{"formula": "Ru(cyclo[CH2CHCHCHCHCH])(CO)3 adsorbed on Ru(0001) precovered with 10.1 O per nm²", "case": "supercell area of 1.59 nm²", "xc": "rev-vdW-DF2", "remark": "this method missed its lab check on clean surfaces", "formation energy relative to Ru(s), CH4(g), H2O(g) and H2(g) [eV]": 11.14}
{"formula": "SiBr2N(CH3)2 on tetragonal MoSi2(112) with Si termination", "xc": "r2SCAN+rVV10//rev-vdW-DF2", "remark": "the same calculation in rev-vdW-DF2 missed its lab check", "ΔEf (references: CH4(g), NH3(g), SiH4(g), HBr(g), H2(g)) [eV]": -1.91}
{"formula": "interstitial O2 molecule in amorphous In-Ga-Zn oxide (In:Ga:Zn = 1:1:4)", "case": "site adjoining a void, optimized at q = 0 to O2 of spin multiplicity 3, one O with a 2.44 Å bond to Zn, the other with no M–O bond, εF at the CBM, chemical potential from O2 gas", "xc": "HSE06", "remark": "a learned potential made the glass; not checked against measurements, and a related check on crystals missed; without dispersion; one site in one model", "E_f (q = 0) [eV]": 1.10, "E_f (q = -1) [eV]": 0.04, "E_f (q = -2) [eV]": -0.29}
{"formula": "cyclo[C(CC)CHCHCHCH] adsorbed on Mo(110)", "xc": "optB88-vdW//rev-vdW-DF2", "remark": "the same calculation in rev-vdW-DF2 missed its lab check", "energy of formation from CH4(g) and H2(g) [eV]": 5.94}
{"formula": "cyclo[CH2CH2CHCHCH]* on Si-terminated TiSi(210) (b < c < a setting)", "xc": "optB88-vdW//rev-vdW-DF2", "remark": "the same calculation in rev-vdW-DF2 missed its lab check", "energy of formation from CH4(g) and H2(g) [eV]": 4.60}
{"formula": "CH3CH2CH2C on Al-terminated gamma-TiAl(110)", "xc": "r2SCAN+rVV10//rev-vdW-DF2", "remark": "the same calculation in rev-vdW-DF2 missed its lab check; the slab's lower magnetic state isn't used", "energy of formation from CH4(g) and H2(g) [eV]": 2.91}
{"formula": "CH3CH2CH2C adsorbed on Ir(111)", "xc": "RPBE//rev-vdW-DF2", "remark": "the same calculation in rev-vdW-DF2 missed its lab check", "energy of formation from CH4(g) and H2(g) [eV]": 2.95}
{"formula": "F_O defect in amorphous InGaZnO4 with a low mass density of 5.53 g cm⁻³", "case": "O site with original O–In bond lengths of 2.13, 2.16, 2.22 and 2.34 Å, EF at the CBM, referenced to ½F2 and ½O2", "xc": "r²SCAN", "remark": "a learned potential made the glass; not checked against measurements; one site in one model", "E_f (q = +1) [eV]": -0.86}
{"formula": "CH2C(O)CHC(CH)O on the (111) surface of rhodium", "xc": "optB88-vdW//rev-vdW-DF2", "remark": "the same calculation in rev-vdW-DF2 missed its lab check", "formation energy relative to CH4(g), H2O(g) and H2(g) [eV]": 5.47}
{"formula": "MoBr2(ads) on β-Mo2N(001) (Mo/N-term.)", "xc": "optB88-vdW//rev-vdW-DF2", "remark": "the same calculation in rev-vdW-DF2 missed its lab check", "ΔEf (vs. Mo(s), HBr(g), H2(g)) [eV]": -3.06}
{"formula": "single F-for-O substitution in amorphous-phase Ga2O3", "case": "at an O site with original Ga–O bond lengths of 1.81, 1.87 and 1.92 Å, EF at the CBM, referenced to ½F2 and ½O2", "xc": "HISS", "remark": "a learned potential made the glass; not checked against measurements; one site in one model", "E_f (q = +1) [eV]": 0.96}
{"formula": "N(CH3)2* on Si-terminated TiSi2(021) (C49 phase, cell with a < c < b)", "xc": "optB88-vdW//rev-vdW-DF2", "remark": "the same calculation in rev-vdW-DF2 missed its lab check", "formation energy relative to CH4(g), NH3(g) and H2(g) [eV]": 0.61}